First-principles data

r2SCAN gives CaPdSi [Imm2] an interband part of Im ε(ω) at a photon energy of 0.5 eV of 35, an interband part of Im ε(ω) at a photon energy of 0.75 eV of 18, an interband part of Im ε(ω) at a photon energy of 1 eV of 15, an interband part of Im ε(ω) at a photon energy of 1.25 eV of 13, an interband part of Im ε(ω) at a photon energy of 1.5 eV of 11 and an interband part of Im ε(ω) at a photon energy of 2 eV of 18.
r2SCAN predicts that Ca3Rh4Sn4 [I-43m] has an interband part of Im ε(ω) at a photon energy of 0.5 eV of 70, an interband part of Im ε(ω) at a photon energy of 0.75 eV of 49, an interband part of Im ε(ω) at a photon energy of 1 eV of 30, an interband part of Im ε(ω) at a photon energy of 1.25 eV of 16, an interband part of Im ε(ω) at a photon energy of 1.5 eV of 14 and an interband part of Im ε(ω) at a photon energy of 2 eV of 13.
r2SCAN gives Mn4TaW [F-43m] an interband part of Im ε(ω) at a photon energy of 0.5 eV of 98, an interband part of Im ε(ω) at a photon energy of 0.75 eV of 62, an interband part of Im ε(ω) at a photon energy of 1 eV of 59, an interband part of Im ε(ω) at a photon energy of 1.25 eV of 49, an interband part of Im ε(ω) at a photon energy of 1.5 eV of 41 and an interband part of Im ε(ω) at a photon energy of 2 eV of 33.
r2SCAN predicts that AlCu4Zn4 [I4/mmm] has an interband part of Im ε(ω) at a photon energy of 3 eV of 9.3 and an interband part of Im ε(ω) at a photon energy of 5 eV of 6.2.
r2SCAN predicts that Ca2SnZn6 [P-3m1] has an interband part of Im ε(ω) at a photon energy of 3 eV of 12 and an interband part of Im ε(ω) at a photon energy of 5 eV of 4.2.
r2SCAN predicts that Mo3Pd2Rh3 [Immm] has an interband part of Im ε(ω) at a photon energy of 0.5 eV of 91, an interband part of Im ε(ω) at a photon energy of 0.75 eV of 82, an interband part of Im ε(ω) at a photon energy of 1 eV of 75, an interband part of Im ε(ω) at a photon energy of 1.25 eV of 55, an interband part of Im ε(ω) at a photon energy of 1.5 eV of 50 and an interband part of Im ε(ω) at a photon energy of 2 eV of 48.
r2SCAN predicts that S6SnTa3 [P63/mcm] has an interband part of Im ε(ω) at a photon energy of 0.5 eV of 6.7, an interband part of Im ε(ω) at a photon energy of 0.75 eV of 1.8, an interband part of Im ε(ω) at a photon energy of 1 eV of 2.1, an interband part of Im ε(ω) at a photon energy of 1.25 eV of 1.7, an interband part of Im ε(ω) at a photon energy of 1.5 eV of 2.0 and an interband part of Im ε(ω) at a photon energy of 2 eV of 8.2.
r2SCAN gives Mg4Pd3 [R-3] an interband part of Im ε(ω) at a photon energy of 3 eV of 7.8 and an interband part of Im ε(ω) at a photon energy of 5 eV of 4.2.
r2SCAN gives GaNi6Zr2 [P-3m1] an interband part of Im ε(ω) at a photon energy of 0.5 eV of 77, an interband part of Im ε(ω) at a photon energy of 0.75 eV of 55, an interband part of Im ε(ω) at a photon energy of 1 eV of 40, an interband part of Im ε(ω) at a photon energy of 1.25 eV of 35, an interband part of Im ε(ω) at a photon energy of 1.5 eV of 35 and an interband part of Im ε(ω) at a photon energy of 2 eV of 25.
r2SCAN predicts that Al2CaGe2Sr2 [Immm] has an interband part of Im ε(ω) at a photon energy of 0.5 eV of 4.2, an interband part of Im ε(ω) at a photon energy of 0.75 eV of 5.1, an interband part of Im ε(ω) at a photon energy of 1 eV of 7.9, an interband part of Im ε(ω) at a photon energy of 1.25 eV of 10, an interband part of Im ε(ω) at a photon energy of 1.5 eV of 8.3 and an interband part of Im ε(ω) at a photon energy of 2 eV of 15.
r2SCAN predicts that CLa2SnSr [P4/mmm] has an interband part of Im ε(ω) at a photon energy of 3 eV of 13 and an interband part of Im ε(ω) at a photon energy of 5 eV of 5.4.
r2SCAN predicts that Al2CoNi [P4/mmm] has an interband part of Im ε(ω) at a photon energy of 3 eV of 11 and an interband part of Im ε(ω) at a photon energy of 5 eV of 9.3.
r2SCAN predicts that Cu3Mg2Zn [R-3m] has an interband part of Im ε(ω) at a photon energy of 3 eV of 8.8 and an interband part of Im ε(ω) at a photon energy of 5 eV of 3.8.
r2SCAN gives Ga2LaMgPt2 [P-3m1] an interband part of Im ε(ω) at a photon energy of 0.5 eV of 62, an interband part of Im ε(ω) at a photon energy of 0.75 eV of 32, an interband part of Im ε(ω) at a photon energy of 1 eV of 28, an interband part of Im ε(ω) at a photon energy of 1.25 eV of 17, an interband part of Im ε(ω) at a photon energy of 1.5 eV of 15 and an interband part of Im ε(ω) at a photon energy of 2 eV of 10.
r2SCAN gives Al2BaIr [R3m] an interband part of Im ε(ω) at a photon energy of 3 eV of 3.9 and an interband part of Im ε(ω) at a photon energy of 5 eV of 5.7.
r2SCAN predicts that AuPd9Zr2 [P4/mmm] has an interband part of Im ε(ω) at a photon energy of 3 eV of 16 and an interband part of Im ε(ω) at a photon energy of 5 eV of 7.4.
r2SCAN predicts that Al8LaPd4 [I4/mmm] has an interband part of Im ε(ω) at a photon energy of 3 eV of 15 and an interband part of Im ε(ω) at a photon energy of 5 eV of 8.4.
r2SCAN predicts that Pt3Sc4 [R-3m] has an interband part of Im ε(ω) at a photon energy of 0.5 eV of 54, an interband part of Im ε(ω) at a photon energy of 0.75 eV of 36, an interband part of Im ε(ω) at a photon energy of 1 eV of 42, an interband part of Im ε(ω) at a photon energy of 1.25 eV of 37, an interband part of Im ε(ω) at a photon energy of 1.5 eV of 22 and an interband part of Im ε(ω) at a photon energy of 2 eV of 12.
r2SCAN predicts that Rh2Cu3Zn3 [Pmmm] has an interband part of Im ε(ω) at a photon energy of 0.5 eV of 14, an interband part of Im ε(ω) at a photon energy of 0.75 eV of 15, an interband part of Im ε(ω) at a photon energy of 1 eV of 20, an interband part of Im ε(ω) at a photon energy of 1.25 eV of 27, an interband part of Im ε(ω) at a photon energy of 1.5 eV of 27 and an interband part of Im ε(ω) at a photon energy of 2 eV of 21.
r2SCAN predicts that Ge4La3Li4 [Immm] has an interband part of Im ε(ω) at a photon energy of 0.5 eV of 20, an interband part of Im ε(ω) at a photon energy of 0.75 eV of 15, an interband part of Im ε(ω) at a photon energy of 1 eV of 12, an interband part of Im ε(ω) at a photon energy of 1.25 eV of 12, an interband part of Im ε(ω) at a photon energy of 1.5 eV of 13 and an interband part of Im ε(ω) at a photon energy of 2 eV of 14.
r2SCAN gives BaMg2Si2 [I4/mmm] an interband part of Im ε(ω) at a photon energy of 3 eV of 20 and an interband part of Im ε(ω) at a photon energy of 5 eV of 6.8.
r2SCAN predicts that Ru6Si5Zn [Immm] has an interband part of Im ε(ω) at a photon energy of 3 eV of 16 and an interband part of Im ε(ω) at a photon energy of 5 eV of 8.2.
r2SCAN predicts that AuCaPtSb2 [P21/m] has an interband part of Im ε(ω) at a photon energy of 3 eV of 12 and an interband part of Im ε(ω) at a photon energy of 5 eV of 6.6.
r2SCAN predicts that Al6Ti7 [R-3m] has an interband part of Im ε(ω) at a photon energy of 3 eV of 12 and an interband part of Im ε(ω) at a photon energy of 5 eV of 8.3.
r2SCAN gives As3AuBa2Pt4 [P-4m2] an interband part of Im ε(ω) at a photon energy of 3 eV of 9.1 and an interband part of Im ε(ω) at a photon energy of 5 eV of 7.7.
r2SCAN gives Au4Ca2Pt3 [Fmmm] an interband part of Im ε(ω) at a photon energy of 3 eV of 11 and an interband part of Im ε(ω) at a photon energy of 5 eV of 5.4.
r2SCAN predicts that CePt5 [P6/mmm] has an interband part of Im ε(ω) at a photon energy of 3 eV of 14 and an interband part of Im ε(ω) at a photon energy of 5 eV of 7.8.
r²SCAN+rVV10 predicts that BaCuSb2 [P4/nmm] has an interband part of Im ε(ω) at a photon energy of 0.5 eV of 23, an interband part of Im ε(ω) at a photon energy of 0.75 eV of 19, an interband part of Im ε(ω) at a photon energy of 1 eV of 9.1, an interband part of Im ε(ω) at a photon energy of 1.25 eV of 4.0, an interband part of Im ε(ω) at a photon energy of 1.5 eV of 2.7 and an interband part of Im ε(ω) at a photon energy of 2 eV of 3.4.
r2SCAN predicts that Co3MnTa2 [R-3m] has an interband part of Im ε(ω) at a photon energy of 3 eV of 21 and an interband part of Im ε(ω) at a photon energy of 5 eV of 10.
r2SCAN predicts that In3MgNi [P21/m] has an interband part of Im ε(ω) at a photon energy of 3 eV of 16 and an interband part of Im ε(ω) at a photon energy of 5 eV of 3.8.
r2SCAN predicts that Mn3SiW2 [P63/mmc] has an interband part of Im ε(ω) at a photon energy of 3 eV of 22 and an interband part of Im ε(ω) at a photon energy of 5 eV of 13.
r2SCAN gives HfNb2As [Cmcm] an interband part of Im ε(ω) at a photon energy of 0.5 eV of 32, an interband part of Im ε(ω) at a photon energy of 0.75 eV of 36, an interband part of Im ε(ω) at a photon energy of 1 eV of 32, an interband part of Im ε(ω) at a photon energy of 1.25 eV of 30, an interband part of Im ε(ω) at a photon energy of 1.5 eV of 26 and an interband part of Im ε(ω) at a photon energy of 2 eV of 21.